HSE06 run on CaMg2Cu4 (space group No. 139), (100)-oriented surface, 16.4 Å thick layer finished: calculated energy gap = 0.00 eV
HISS run on cubic magnesium germanide, (110)-oriented surface, 13.5 Å thick layer finished: calculated min. direct gap = 1.054 eV; vs experiment: bulk Mg2Ge (Fm-3m): smallest direct gap = 1.64 eV
r2SCAN run on epsilon-indium monoselenide (space group No. 187), Cu dopant on an In site (Cu_In) (site 2 of 2), on 1 of 16 sublattice sites (remark: doubtful: it includes the strain energy of another functional's geometry) finished: substitutional energy = 1.79 eV
r2SCAN run on Ta3RuSe8 (space group No. 8), Sb dopant on a Se site (Sb_Se) (site 3 of 4), on 1 of 16 sublattice sites (remark: doubtful: it includes the strain energy of another functional's geometry) finished: substitutional energy = 2.31 eV